First-principles data

Formula, Case, Theory, Remark, Hirshfeld moment of Zr [μB], Net spin moment [μB]
single Zr atom on freestanding 1T-HfSe2 monolayer with two Se vacancies at nearest sites on opposite faces, at its energetically most favourable site, r2SCAN+rVV10, the spin state depends on the k-mesh, 1.02, 2